Q: What does r2SCAN+rVV10 give for a C atom (bonded to 2 H and C, and to O of the surface) of intact adsorbed C2H4 on hydroxylated wurtzite ZnO(0001) (5.6 bridging OH/nm²) (surface concentration Γ = 0.92 nm⁻²) (remark: the slab has an unscreened polarization field; a bond of the surface opens)?
A: The bonded C–H distance is 1.10 angstrom, the C–C bond length is 1.52 angstrom, the C–O bond length to the surface is 1.45 angstrom and the height above the topmost non-hydrogen atom of the adsorbate-free surface is 1.3 angstrom.

Task: estimate the optB88-vdW//rev-vdW-DF2 result for the reaction CH3CHCHC(CH3)O* → CH3CCHC(CH3)O* + H* on Al/Ru-terminated RuAl(110) (remark: the same calculation in rev-vdW-DF2 missed its lab check).
Answer: activation energy (E_a) relative to the adsorbed reactant state 0.65 eV and TS energy vs. gas-phase reactant -1.74 eV

Task: estimate the HSE result for the Ta_i defect in luzonite Ga0.75Al0.25As (P-43m, No. 215) (ordered structure, atoms exchanged with the bulk elements) (remark: a lower state may be missing; a hybrid suits this metal reservoir poorly; not checked against measurements).
Answer: energy of defect formation with the Fermi level at the gap centre 3.72 eV, stable charge state q at midgap E_F 2 e, E_f(q = +2, E_F = E_VBM) 2.05 eV, E_f(q = +1, E_F = E_VBM) 2.96 eV and E_f(q = 0, E_F = E_VBM) 4.27 eV

Q: What does r²SCAN give for ZrO2 (zirconia) (P2_1/c, No. 14) (baddeleyite cell with a < b < c and β = 99°, tensile strain along [010] under uniaxial-stress conditions)?
A: The strain energy at 1% tensile strain is 0.9 meV per atom, the strain energy at 2.5% tensile strain is 5.6 meV per atom, the strain energy at 5% tensile strain is 23.1 meV per atom, the strain energy at 7.5% tensile strain is 52.0 meV per atom, the strain energy at 8.8% tensile strain is 70.2 meV per atom and the strain energy at 10% tensile strain is 90.3 meV per atom.

Task: estimate the HSE result for As on Al's site in Ga3AlP4 (P-43m) (an ordered alloy) (remark: a charge may not be stable).
Answer: charge-state transition level (0/-1) referenced to the VBM 2.26 eV and charge-state transition level (0/-1) under the CBM 0.03 eV

Q: What does PBEsol (partly with r2SCAN force constants) + T-matrix and Boltzmann transport give for interstitial Cu in AlSb (F-43m) (charge +1, no free-carrier scattering, 1e20 defects/cm³) (remark: the same calculation in r2SCAN missed its lab check on dopants that give free carriers; the defect's scattering is probably a little low; rough, as an atom is too loosely held to be harmonic)?
A: The κ_L (300 K, massless defect, IFC perturbation only) is 29.1 W/m-K.

Q: What does LC-ωPBE-D3(BJ)/SMD//B3LYP-D4 with no outer waters give for the aqueous conversion of [Ta(C6H6NO6)(OH)2(H2O)] (pentagonal bipyramidal, singlet, ligand bound by 1 amine N and 3 carboxyl O) to [Ta(C6H6NO6)(OH)2] (octahedral, singlet, ligand bound by 1 amine N and 3 carboxyl O) (balanced by liquid water; ligand, in any protonation state: nitrilotriacetate) (remark: not checked against measurements)?
A: The ΔG⦵ at 25 °C is 8.6 kJ/mol.

Q: What does optB86b-vdW on r2SCAN geometries give for a substitutional vanadium impurity at the tantalum site in TaC (tantalum carbide) (Fm-3m, No. 225) (remark: not checked against measurements)?
A: The V impurity formation energy, referenced to bulk V and bulk Ta is 0.51 eV.

Q: What does LAK ΔSCF on r2SCAN geometries give for an O atom (neighbours Zn at 1.92 Å (which has 4 O), In at 2.16 Å (5 O), Zn at 2.29 Å (5 O), In at 2.30 Å (6 O); 3.09 Å from the defect) at an O vacancy holding one H (charge +1; as H on metal; the missing O was bonded to 1 In, 1 Ga and 2 Zn; nearest metals Ga at 1.8 Å, Zn at 2.2 Å, In at 2.5 Å, Zn at 2.9 Å and Ga at 3.2 Å) in a-In–Ga–Zn–O with cation ratio In:Ga:Zn = 1:1:2 (remark: not checked against measurements; a learned potential made the glass; without the cell's charged background, about 0.2 eV higher per unit of positive charge)?
A: The O 1s XPS binding energy shift vs. the mean over O atoms in the defect-free film is -0.51 eV.

Task: estimate the r2SCAN on HSE06 geometries result for a nearest-neighbor Ga_Si–H_i pair in zinc-blende Si0.5Ge0.5 (an ordered alloy, charge -1, spin 1/2, about Cs symmetry, nucleus: H with 1 Si at 1.58 Å and 1 Ge at 1.72 Å, part of the defect, 1.58 Å from the atom with the most spin) (remark: this charge is never the stable one; probably depends on the cell's size).
Answer: A_iso(¹H) -38.8 MHz, ¹H dipolar hyperfine coupling T (A∥ = a_iso + 2T) 8.34 MHz and spin-up minus spin-down electron count in the atom's Voronoi cell 0.052 electrons

Q: What does HSE06//r2SCAN+rVV10 give for the reaction O(surface) + 2 HBr(g) → 2 Br(surface) + H2O(g) on initially bare bixbyite Y2O3(111), after replacing 6.2 O per nm² by 2 Br each (1.94 nm² cell) (remark: not checked against measurements; a rebuilt layer, which a real surface needn't reach)?
A: The avg. reaction energy, zero to current coverage is -1.78 eV and the average reaction energy from 4.6 per nm² to this coverage is -0.38 eV.

Task: estimate the PBEsol on HSE06 geometries result for a nearest-neighbor C_Si–Cl_C pair in 4H-silicon carbide (4H polytype, charge 0, spin 1/2, on the hexagonal site of C and the quasi-cubic site of Si, about Cs symmetry, nucleus: Si with 4 C at 1.88 to 1.89 Å, 2.65 Å from the atom with the most spin).
Answer: spin-up minus spin-down electron count in the atom's Voronoi cell 0.051 electrons

Q: What does r2SCAN+rVV10 on rev-vdW-DF2 geometries give for an ordered monolayer of the thiol C12H26S (R-SH → RS* + ½ H2, R = dodecyl) on bare Cu(110) (5.58 molecules per nm², 1 per cell) (remark: not checked against measurements; without the metal adatoms that real thiolates bind; a thicker slab binds a little more weakly)?
A: The average reaction energy per adsorbate (uncoated surface and gas as reference, negative = favourable) is -2.65 eV.

Task: estimate the HSE result for a nearest-neighbor C_B–S_N pair in zinc-blende boron nitride (charge +1, spin 1/2, about C3v symmetry, nucleus: S with 3 B at 1.77 Å and 1 C at 1.99 Å, part of the defect, 1.99 Å from the atom with the most spin).
Answer: C_Q(³³S) 6.60 MHz, EFG asymmetry parameter η 0.00, spin-up minus spin-down electron count in the atom's Voronoi cell 0.192 electrons, s-orbital spin population in the atom's PAW sphere 0.030 electrons, integrated p spin density inside the atomic PAW sphere 0.102 electrons and d-orbital spin population in the atom's PAW sphere 0.023 electrons

Q: What does HSE06 on r2SCAN+rVV10 geometries give for Gd-doped 180° (100) domain wall (Gd on the Zr site) in the polar orthorhombic Pca2_1 phase of ZrO2 (DW type: tetragonal pattern conserved with no polar-layer offset, charge: -1, defect position in nonpolar parent cell: (0, 0, 0), DW area per defect: 51 Å², DW motion: O stays in its cation tetrahedron) (remark: not checked against measurements; the fixed cell favours places midway through a step; depends on the cell's width; uncorrected for its images' field, which can attract the wall)?
A: The barrier to the wall stepping through the defect in the more favorable direction is 0.000 eV, the energy barrier for the domain wall to step through the defect in the harder direction is 0.001 eV, the ΔE_barrier for the DW to pass the defect, overall, easier direction is 0.299 eV and the highest overall energy barrier for domain-wall motion past the defect in the harder direction is 0.301 eV.

Task: estimate the ωB97M(2) with measured sublimation enthalpies result for the reaction Pt(CH2CHCH2)2(g) → Pt(s) + 2 CH2CCH2(g) + H2(g) (remark: the same calculation in ωB97M-V missed its lab check).
Answer: ΔH_298K for the reaction 1.82 eV